r2SCAN+rVV10 gives a polar o-phase (Pca21) ZrO2 (100) film with 4 layers of metal ions and vacuum on both sides (polar axis c, in-plane lattice relaxed, with areas as cut, bare) (remark: not checked against measurements; the k-mesh can miss a band edge) an ionization energy of the surface with the higher vacuum level of 7.43 eV, an IP (surface with the lower vacuum level) of 7.05 eV, a χ (face with higher E_vac) of 4.04 eV, an EA (lower-vacuum-level face) of 3.65 eV and a calculated energy gap (counting any surface states) of 3.4 eV.
one-shot HSE06 on r2SCAN+rVV10 orbitals and geometries predicts that a t-HfO2 (110) slab in vacuum (P42/nmc, 8 cation layers) (indexed on a 3.6 × 3.6 × 5.2 Å cell, with 2 × (O replaced by 2 F) on each face per 26 Å² cell) (remark: this method missed its lab check; it may have no barrier to the lower form; only metastable; the k-mesh can miss a band edge) has an ionization energy from the bulk VBM at the surface with the higher vacuum level of 8.90 eV and an ionization energy (IE) from the bulk VBM to the lower of the two faces' vacuum levels of 8.87 eV.
one-shot HSE06 on r2SCAN+rVV10 orbitals and geometries predicts that a freestanding Hf0.5Zr0.5O2 membrane with (001) faces and 6 cation layers, derived from the monoclinic P21/c polymorph (Hf and Zr in alternate planes, with 4 H2O taken up on each face per 27 Å² cell) (remark: not checked against measurements; some molecules are loosely bound and turn easily; sensitive to the arrangement of H; the k-mesh can miss a band edge) has an ionization energy of the surface with the higher vacuum level of 7.58 eV, an IP (surface with the lower vacuum level) of 6.14 eV, a χ (face with higher E_vac) of 2.21 eV, an EA (lower-vacuum-level face) of 0.78 eV and a calculated energy gap (counting any surface states) of 5.4 eV.